Simulation summary

compound  space group  case  measured  method  remark  work function [eV]
SrCa₄Au₂  -  (001)-oriented film, ~8 Å thick, indexed on the ordered crystal's axes, outermost Ca replaced by Ba  -  AM05  -  0.70
monoclinic CaY₃Zr₂N₆  C2/m, No. 12  (1 0 0) face, 14.2 Å thin film  -  PBEsol  -  2.85
trigonal Rh₂NiIn₃  P3̄m1, No. 164  (101̄0) face, 7.8 Å thin film  -  WC  -  4.29
HfZrCSb  P-3m1  (11-20) surface, 5.1 Å film  -  PBEsol  -  3.94
monoclinic La₆GeSe₅  C2/m, No. 12  (0 1 0) face, 19.3 Å thin film  -  PBEsol  -  2.54
TiRu  -  (110)-oriented film, roughly 9 Å in thickness, outermost Ti sites occupied by Fe  -  PBEsol  -  4.77
trigonal Pd₇Cu₄Ga  P3̄m1, No. 164  (101̄0) face, 3.7 Å thin film  -  HSE06  -  4.59
NiCuIn4  -  (101) film, about 7 Å thick ({111} on the underlying cubic axes)  -  rev-vdW-DF2  -  4.32
rhombohedral Al  R3̄m, No. 166  (101̄1) face, 12.2 Å thin film  Al (Fm-3m): work function = 4.2 eV (average value)  PBEsol  -  4.07
rhombohedral Ir₂Co₅  R3̄m, No. 166  (112̄0) face, 6.5 Å thin film  -  PBEsol  -  4.66
hexagonal Ti₆ZnAs₂  P6̄2m, No. 189  (101̄0) face, 17.8 Å thin film  -  r²SCAN  -  3.82
tetragonal Au₄Ag₅  I4/mmm, No. 139  (1 0 0) face, 8.6 Å thin film  -  r²SCAN  doubtful  4.36